First-principles data

We ran DFT-HSE06 on an As dangling bond (backed by one As, one Ga and one In) with added Cl near the interface of Al2O3 on As-terminated In0.5Ga0.5As(001) (in In0.5Ga0.5As, 1.3 Å from the lower As-terminated In0.5Ga0.5As(001)/Al2O3 interface (no. 2)) (remark: one site in one model; a lower structure may be missing; the passivant also bonds to other atoms; the passivant doesn't stay bonded at the defect; the defect moves or rebonds away from this site; a nearby site is lower; a lower state of another sort isn't counted; this method missed its lab check) and found that its (0/-1) charge transition level above the VBM of In0.5Ga0.5As is 0.08 eV.